Calculated properties

Crystal & System & Theory & Remark & Result \\
\hline
amorphous In-Zn-O with In:Zn = 1:5 & Zn atom (bonded to 5 O at 2.00 to 2.24 Å), quenched sample no. 4, free of defects & r2SCAN with semicore states & such values missed their lab check; a learned potential made the glass & quadrupole coupling C_Q of ⁶⁷Zn 10.1 MHz \\
amorphous indium gallium zinc oxide with an atomic ratio of In:Ga:Zn = 4:1:1 & Zn atom (bonded to 4 O; 3.93 Å from the defect) at interstitial H (charge +1; as a hydroxyl; nearest metals In at 2.5 Å, In at 2.5 Å, In at 2.8 Å, In at 3.0 Å and In at 3.3 Å) & HSE06 on r2SCAN geometries & such values missed their lab check; a learned potential made the glass & quadrupole coupling C_Q of ⁶⁷Zn 25.0 MHz \\
amorphous Ga-Zn oxide (Ga:Zn = 1:5) & Zn atom (bonded to 4 O; 3.14 Å from the defect) at an O vacancy with one H 2.5 Å away (charge -1; as H on metal; the missing O was bonded to 1 Ga and 3 Zn; the metals nearest to the vacant site are Ga at 1.6 Å, Zn at 1.6 Å, Zn at 1.7 Å, Zn at 2.5 Å and Ga at 3.2 Å) & LAK on r2SCAN geometries & such values missed their lab check; a learned potential made the glass; metals trap two of the electrons, and in HSE06 such forms are almost never as stable as charge +1 & quadrupole coupling C_Q of ⁶⁷Zn 15.5 MHz \\
amorphous indium gallium zinc oxide with an atomic ratio of In:Ga:Zn = 1:1:2 & Zn atom (bonded to 4 O; 2.40 Å from the defect) at interstitial H (charge -1; as a hydroxyl; nearest metals Zn at 2.4 Å, Zn at 2.5 Å, Zn at 2.5 Å, Ga at 2.5 Å and Zn at 2.9 Å) & HSE06 on r2SCAN geometries & such values missed their lab check; a learned potential made the glass; it may ionize in a larger cell; metals trap two of the electrons, and in HSE06 such forms are almost never as stable as charge +1 & quadrupole coupling C_Q of ⁶⁷Zn -18.5 MHz \\
amorphous Ga-Zn oxide (Ga:Zn = 1:2) & Zn atom (bonded to 5 O at 1.99 to 2.23 Å), defect-free, quenched sample 4 & r2SCAN with semicore states & such values missed their lab check; a learned potential made the glass & quadrupole coupling C_Q of ⁶⁷Zn 16.9 MHz \\
amorphous indium gallium zinc oxide with an atomic ratio of In:Ga:Zn = 2:1:3 & Zn atom (bonded to 4 O; to 5 O without the defect; 3.26 Å from the defect) at interstitial H (charge -1; as H on metal; nearest metals Zn at 1.7 Å, In at 1.8 Å, Zn at 2.7 Å, Zn at 2.8 Å and Zn at 3.0 Å) & LAK on r2SCAN geometries & such values missed their lab check; a learned potential made the glass; usually not the lowest form at this charge; includes a lasting rearrangement of the glass; the sign means little, as η is near 1 & quadrupole coupling C_Q of ⁶⁷Zn 27.7 MHz \\
amorphous In-Zn oxide (In:Zn = 1:2) & Zn atom (bonded to 4 O; to 5 O without the defect; 2.44 Å from the defect) at an O vacancy holding two H (charge +2; as one H on metal and a hydroxyl; the missing O was bonded to 2 In and 2 Zn; nearest metals In at 2.1 Å, Zn at 2.1 Å, Zn at 2.4 Å, In at 2.8 Å and Zn at 3.0 Å) & HSE06 on r2SCAN geometries & such values missed their lab check; a learned potential made the glass & quadrupole coupling C_Q of ⁶⁷Zn 32.5 MHz \\
amorphous In-Zn oxide (In:Zn = 1:1) & Zn atom (bonded to 4 O; 3.74 Å from the defect) at an O vacancy holding two H (charge 0; as two H on metals; the missing O was bonded to 3 In and 1 Zn; nearest metals Zn at 1.9 Å, In at 2.1 Å, In at 2.2 Å, In at 2.8 Å and In at 3.0 Å) & LAK on r2SCAN geometries & such values missed their lab check; a learned potential made the glass & quadrupole coupling C_Q of ⁶⁷Zn 28.2 MHz \\
amorphous In-Ga-Zn oxide (In:Ga:Zn = 5:1:3) & Zn atom (bonded to 4 O at 1.90 to 2.09 Å), defect-free, quenched sample 6 & r2SCAN with semicore states & such values missed their lab check; a learned potential made the glass & quadrupole coupling C_Q of ⁶⁷Zn 28.5 MHz \\
amorphous indium gallium zinc oxide with an atomic ratio of In:Ga:Zn = 2:1:2 & Zn atom (bonded to 4 O at 1.92 to 2.05 Å), quenched sample no. 7, free of defects & LAK on r2SCAN geometries & such values missed their lab check; a learned potential made the glass & quadrupole coupling C_Q of ⁶⁷Zn 24.3 MHz \\
amorphous Ga-Zn-O with Ga:Zn = 1:1 & Zn atom (bonded to 4 O at 1.91 to 2.05 Å), quenched sample no. 7, free of defects & LAK on r2SCAN geometries & such values missed their lab check; a learned potential made the glass & quadrupole coupling C_Q of ⁶⁷Zn 17.4 MHz \\
amorphous indium gallium zinc oxide with an atomic ratio of In:Ga:Zn = 1:2:1 & Zn atom (bonded to 3 O; to 4 O without the defect; 2.60 Å from the defect) at interstitial H (charge -1; as H on metal; nearest metals Ga at 1.6 Å, Zn at 2.2 Å, Zn at 2.6 Å, Ga at 3.1 Å and Ga at 3.2 Å) & r2SCAN & such values missed their lab check; a learned potential made the glass; usually not the lowest form at this charge; includes a lasting rearrangement of the glass & quadrupole coupling C_Q of ⁶⁷Zn 45.2 MHz; field-gradient asymmetry η 0.15 \\